Computed values

an O vacancy with added NH near the interface of SiO2 on the polar faces of 4H-SiC, 0.9 Å into the amorphous SiO2 from interface 1, the Si face, (0001), of 4H-SiC against SiO2
functional: HISS
remark: one site in one model; not checked against measurements
free-radical NH binding energy (positive for binding), total charge 0 unchanged: 6.29 eV
binding energy (positive if bound) relative to a free NH radical (Fermi level at the VBM of 4H-SiC): 4.94 eV
binding energy (positive if bound) relative to a free NH radical (Fermi level at mid-gap of 4H-SiC): 6.29 eV
binding energy (positive if bound) relative to a free NH radical (Fermi level at the CBM of 4H-SiC): 6.29 eV

an O vacancy with added NH near the interface of orthorhombic HfO2(100) on amorphous SiO2, 0.3 Å into the orthorhombic HfO2 from interface 1
functional: DFT-HSE06
remark: one site in one model; the passivant doesn't stay bonded at the defect; includes a wider rearrangement of the stack; its depth differs with its charge; not checked against measurements
binding energy (positive if bound) relative to a free NH radical (Fermi level at the VBM of orthorhombic HfO2): 5.04 eV

O vacancy with added NH near the interface of amorphous Al2O3 on ZnO(11-20), 0.5 Å into the amorphous Al2O3 from interface 1
functional: DFT-r2SCAN
remark: one site in one model; a lower structure may be missing; not checked against measurements
energy released on binding a free NH radical, Fermi level at the middle of the ZnO band gap: 2.40 eV
Eb(NH) relative to the isolated NH radical, Eb > 0 if bound, EF = EC of ZnO: 3.64 eV